one Zn atom on free-standing single-layer 1H-MoS2 with 3 vacant S columns around one ring by RPBE on r²SCAN+rVV10 geometries (remark: the same calculation in r2SCAN+rVV10 missed its lab check) → binding energy at the most stable site, relative to the free atom (positive = bound) 1.47 eV, ΔETS for atom permeation, referenced to the gas-phase atom 0.74 eV, most favourable site energy, adatom on the perfect sheet taken as zero -1.62 eV, transition-state energy for passing through the sheet, relative to an adatom on the pristine sheet 0.59 eV
single Pd atom on freestanding 1H-MoSe2 monolayer with an Se divacancy formed by removing the top and bottom Se atoms of one column by HSE06+rVV10 on r²SCAN+rVV10 geometries (remark: the same calculation in r2SCAN+rVV10 missed its lab check) → binding energy at the most stable site, relative to the free atom (positive = bound) 3.88 eV, ΔETS for atom permeation, referenced to the gas-phase atom -1.34 eV, most favourable site energy, adatom on the perfect sheet taken as zero -1.81 eV, transition-state energy for passing through the sheet, relative to an adatom on the pristine sheet 0.74 eV
single Rh atom on Se-deficient freestanding monolayer 1H-MoSe2, one Se atom removed from the top surface by rev-vdW-DF2 on r²SCAN+rVV10 geometries (remark: the same calculation in r2SCAN+rVV10 missed its lab check) → binding energy at the most stable site, relative to the free atom (positive = bound) 5.06 eV, ΔETS for atom permeation, referenced to the gas-phase atom -1.92 eV, most favourable site energy, adatom on the perfect sheet taken as zero -2.06 eV, transition-state energy for passing through the sheet, relative to an adatom on the pristine sheet 1.08 eV
one Ag atom on free-standing monolayer 1H-WSe2 with two neighbouring Se vacancies in the upper face by r²SCAN+rVV10 (remark: this method missed its lab check) → binding energy at the most stable site, relative to the free atom (positive = bound) 2.52 eV, ΔETS for atom permeation, referenced to the gas-phase atom 1.85 eV, lowest-energy-site energy with respect to bulk silver 0.65 eV, energy relative to bulk Ag at the transition state for passing through 5.01 eV, most favourable site energy, adatom on the perfect sheet taken as zero -1.81 eV, transition-state energy for passing through the sheet, relative to an adatom on the pristine sheet 2.56 eV
copper (Fm-3m), pair of substitutional silicon (replacing copper) and interstitial boron atoms, cell with 108 lattice sites, defect–defect distance 3.31 Å, 3 bridging host atoms, B 6-fold coordinated to Cu by r²SCAN (remark: not checked against measurements; the lone B has another site of nearly the same energy) → pair binding energy (positive when binding is favorable) -0.108 eV
Sn single atom + V_S(top) + V_S(bottom), nearest pair, in free-standing 1T-ZrS2 monolayer by r²SCAN+rVV10 (remark: this method missed its lab check; the empty opening is metastable) → binding energy at the most stable site, relative to the free atom (positive = bound) 2.89 eV, lowest-energy-site energy with respect to bulk tin 0.50 eV, most favourable site energy, adatom on the perfect sheet taken as zero -0.45 eV
lone Au atom on a substrate-free pristine 1T-ZrS2 single layer by RPBE on r²SCAN+rVV10 geometries (remark: the same calculation in r2SCAN+rVV10 missed its lab check; may not be converged) → binding energy at the most stable site, relative to the free atom (positive = bound) 0.75 eV, ΔETS for atom permeation, referenced to the gas-phase atom 1.40 eV
one K atom on suspended single-layer 1H-WSe2 with a vacancy cluster of one W plus three nearest-neighbour Se atoms, cut from the top face by rev-vdW-DF2 on r²SCAN+rVV10 geometries (remark: the same calculation in r2SCAN+rVV10 missed its lab check) → binding energy at the most stable site, relative to the free atom (positive = bound) 2.37 eV, ΔETS for atom permeation, referenced to the gas-phase atom 0.02 eV, most favourable site energy, adatom on the perfect sheet taken as zero -1.47 eV, transition-state energy for passing through the sheet, relative to an adatom on the pristine sheet 0.92 eV
one K atom on free-standing monolayer h-BN with a six-atom hole (one ring) whose 6 rim atoms each carry one H by rev-vdW-DF2 on r²SCAN+rVV10 geometries (remark: the same calculation in r2SCAN+rVV10 missed its lab check) → binding energy at the most stable site, relative to the free atom (positive = bound) 0.24 eV, ΔETS for atom permeation, referenced to the gas-phase atom 1.46 eV, most favourable site energy, adatom on the perfect sheet taken as zero -0.02 eV, transition-state energy for passing through the sheet, relative to an adatom on the pristine sheet 1.68 eV
one Mo atom on free-standing monolayer 1T-HfS2 with one S vacancy in the upper face by HSE06+rVV10 on r²SCAN+rVV10 geometries (remark: the same calculation in r2SCAN+rVV10 missed its lab check) → binding energy at the most stable site, relative to the free atom (positive = bound) 3.89 eV, ΔETS for atom permeation, referenced to the gas-phase atom -0.71 eV, most favourable site energy, adatom on the perfect sheet taken as zero -0.83 eV, transition-state energy for passing through the sheet, relative to an adatom on the pristine sheet 2.35 eV
aluminium (Fm-3m), pair of substitutional Ti and P atoms on the Al sublattice, 108-site cell, d_pair = 2.57 Å, site-to-site distance 2.82 Å, 4 host neighbors in common by PBEsol on rescaled r²SCAN geometries (remark: the same calculation in r2SCAN missed its lab check on indium's pairs in Cu and Ag; takes r2SCAN's k-mesh correction, which is too large for this functional) → pair binding energy (positive when binding is favorable) 0.163 eV
one Na adatom on free-standing monolayer 1H-MoS2 with a 21.8° pentagon-heptagon tilt boundary containing S-S bonds by r²SCAN+rVV10 (remark: this method missed its lab check) → binding energy at the most stable site, relative to the free atom (positive = bound) 2.64 eV, ΔETS for atom permeation, referenced to the gas-phase atom 0.72 eV, lowest-energy-site energy with respect to bulk sodium -1.51 eV, energy relative to bulk Na at the transition state for passing through 1.85 eV, most favourable site energy, adatom on the perfect sheet taken as zero -1.15 eV, transition-state energy for passing through the sheet, relative to an adatom on the pristine sheet 2.22 eV
Al adatom on free-standing N-doped monovacancy graphene, with the 3 atoms around the C vacancy replaced by N by r²SCAN+rVV10 (remark: this method missed its lab check) → binding energy at the most stable site, relative to the free atom (positive = bound) 5.87 eV, ΔETS for atom permeation, referenced to the gas-phase atom -4.00 eV, lowest-energy-site energy with respect to bulk aluminum -2.14 eV, energy relative to bulk Al at the transition state for passing through -0.27 eV, most favourable site energy, adatom on the perfect sheet taken as zero -4.80 eV, transition-state energy for passing through the sheet, relative to an adatom on the pristine sheet -2.93 eV
one Pd atom on a free-standing octahedral (1T) SnS2 monolayer missing one S atom from its upper face by HSE06+rVV10 on r²SCAN+rVV10 geometries (remark: the same calculation in r2SCAN+rVV10 missed its lab check) → binding energy at the most stable site, relative to the free atom (positive = bound) 4.18 eV, ΔETS for atom permeation, referenced to the gas-phase atom -2.75 eV, most favourable site energy, adatom on the perfect sheet taken as zero -1.14 eV, transition-state energy for passing through the sheet, relative to an adatom on the pristine sheet 0.30 eV
single Sb atom on S-deficient freestanding monolayer 1H-NbS2, one S atom removed from the top surface by r²SCAN+rVV10 on rev-vdW-DF2 geometries (remark: this method missed its lab check; noisy, as this method makes the sheet falsely magnetic) → binding energy at the most stable site, relative to the free atom (positive = bound) 2.73 eV, ΔETS for atom permeation, referenced to the gas-phase atom 1.27 eV, most favourable site energy, adatom on the perfect sheet taken as zero -0.44 eV, transition-state energy for passing through the sheet, relative to an adatom on the pristine sheet 3.56 eV
one S atom on substrate-free graphene with a hexagonal six-vacancy cluster and O_C substitutions at its 6 rim sites by r²SCAN+rVV10 (remark: barely checked against measurements) → binding energy at the most stable site (relative to the free atom, positive if bound) 1.82 eV
one Sb atom on free-standing graphene with a Stone-Wales defect by rev-vdW-DF2 on r²SCAN+rVV10 geometries (remark: the same calculation in r2SCAN+rVV10 missed its lab check) → binding energy at the most stable site, relative to the free atom (positive = bound) 0.58 eV, ΔETS for atom permeation, referenced to the gas-phase atom 5.88 eV, most favourable site energy, adatom on the perfect sheet taken as zero -0.40 eV, transition-state energy for passing through the sheet, relative to an adatom on the pristine sheet 6.06 eV
lone Y atom on a substrate-free pristine 1T-SnS2 single layer by RPBE on r²SCAN+rVV10 geometries (remark: the same calculation in r2SCAN+rVV10 missed its lab check; may not be converged) → binding energy at the most stable site, relative to the free atom (positive = bound) 7.02 eV
one Ga atom on free-standing monolayer 1H-WS2 with one S vacancy in the upper face by HSE06+rVV10 on r²SCAN+rVV10 geometries (remark: the same calculation in r2SCAN+rVV10 missed its lab check) → binding energy at the most stable site, relative to the free atom (positive = bound) 2.45 eV, ΔETS for atom permeation, referenced to the gas-phase atom 3.30 eV, most favourable site energy, adatom on the perfect sheet taken as zero -1.45 eV, transition-state energy for passing through the sheet, relative to an adatom on the pristine sheet 4.30 eV
single Cu atom on suspended pristine single-layer h-BN, 2% biaxial tension applied by HSE06+rVV10 on r²SCAN+rVV10 geometries (remark: the same calculation in r2SCAN+rVV10 missed its lab check) → binding energy at the most stable site, relative to the free atom (positive = bound) 0.28 eV, ΔETS for atom permeation, referenced to the gas-phase atom 6.34 eV
one Ru atom on a free-standing h-BN sheet, one layer thick, with a 21.8° grain boundary built from 5-7 dislocation cores with B-B bonds by rev-vdW-DF2 on r²SCAN+rVV10 geometries (remark: the same calculation in r2SCAN+rVV10 missed its lab check) → binding energy at the most stable site, relative to the free atom (positive = bound) 2.23 eV, ΔETS for atom permeation, referenced to the gas-phase atom -0.07 eV, most favourable site energy, adatom on the perfect sheet taken as zero -1.08 eV, transition-state energy for passing through the sheet, relative to an adatom on the pristine sheet 1.08 eV
single calcium adatom on suspended monolayer WSe2 (1H polytype) without defects by RPBE on r²SCAN+rVV10 geometries (remark: the same calculation in r2SCAN+rVV10 missed its lab check) → binding energy at the most stable site, relative to the free atom (positive = bound) 0.06 eV, ΔETS for atom permeation, referenced to the gas-phase atom 4.59 eV
one Mn atom on free-standing monolayer 1T-PtSe2 with one Pt vacancy by RPBE on r²SCAN+rVV10 geometries (remark: the same calculation in r2SCAN+rVV10 missed its lab check; may not be converged; the atom pulls one of the sheet's from its place; a much deeper state that heals the lattice may be missing) → binding energy at the most stable site, relative to the free atom (positive = bound) 6.44 eV, most favourable site energy, adatom on the perfect sheet taken as zero -5.02 eV
single Ca atom on S-deficient freestanding monolayer 1H-TaS2, one S atom removed from the top surface by rev-vdW-DF2 (remark: the same calculation in r2SCAN+rVV10 missed its lab check; a site away from the opening is lower) → binding energy at the most stable site, relative to the free atom (positive = bound) 4.06 eV, lowest-energy-site energy with respect to bulk calcium -2.19 eV, most favourable site energy, adatom on the perfect sheet taken as zero 0.75 eV